DFT results

Q: What does DFT (r2SCAN) give for germanium-doped wurtzite Al₀.₆₇Sc₀.₃₃N (18.8% of the cation sites) with 6.25% compensating cation vacancies (fully relaxed, single Al₂₀Sc₁₆Ge₉N₄₈ SQS, single domain) (remark: not checked against measurements)?
A: The e33 piezoelectric coefficient is 2.48 C m⁻², the e31 piezoelectric coefficient is -0.46 C m⁻², the e15 piezoelectric coefficient is -0.20 C m⁻² and the effective thin-film piezoelectric coefficient e31,f is -1.87 C m⁻².

Q: What does DFT-PBEsol give for wurtzite AlN with Ca on 4.17% of the cation sites and V on 2.08% of the cation sites (stress-free, one quasi-random Al45Ca2VN48 cell, single domain) (remark: not checked against measurements)?
A: The e33 piezoelectric coefficient is 1.62 C m⁻², the e31 piezoelectric coefficient is -0.61 C m⁻², the e15 piezoelectric coefficient is -0.34 C m⁻² and the effective thin-film piezoelectric coefficient e31,f is -1.19 C m⁻².

Q: What does DFT-PBEsol give for wurtzite ZnO with Mg on 25% of the cation sites (stress-free, one quasi-random Zn36Mg12O48 cell, single domain) (remark: not checked against measurements)?
A: The e33 piezoelectric coefficient is 1.34 C m⁻², the e31 piezoelectric coefficient is -0.64 C m⁻², the e15 piezoelectric coefficient is -0.48 C m⁻² and the effective thin-film piezoelectric coefficient e31,f is -1.34 C m⁻².

Task: estimate the DFT-PBEsol result for polar orthorhombic (Pca21) ZrO2 with Sc on 6.25% of the cation sites and compensating vacancies on 1.56% of the O sites ((111) film at +1% biaxial strain, one quasi-random Zr30Sc2O63 cell, single domain, axis 1 the long one and 3 along the polarization as counted from fluorite) (remark: not checked against measurements).
Answer: e33 piezoelectric coefficient -1.19 C m⁻², e31 piezoelectric coefficient -1.59 C m⁻², e32 piezoelectric coefficient -1.69 C m⁻², e15 piezoelectric coefficient -0.26 C m⁻² and e24 piezoelectric coefficient 0.79 C m⁻²